Calculated properties

Task: estimate the hybrid DFT (HSE06) result for In2GaP3 (P-4m2).
Answer: volume 24 Å^3/atom

Q: What does PBEsol+SOC give for hexagonal Ti2PtAl3 (P63/mmc, #194) ((0001) plane strained biaxially by +2%) (remark: doubtful)?
A: The net magnetic moment μ is 0.1 Bohr magnetons per atom.

Q: What does r2SCAN+rVV10 give for monoclinic PdCrSe4 (P2/m, #10) (opposite spins on successive (001) layers)?
A: The net magnetic moment μ is 0.0 Bohr magnetons per atom.

Task: estimate the r2SCAN+D3(BJ) result for monoclinic C2CdN2Se2 (P21/c, #14).
Answer: mh* (harmonic average over directions) 1.288 m₀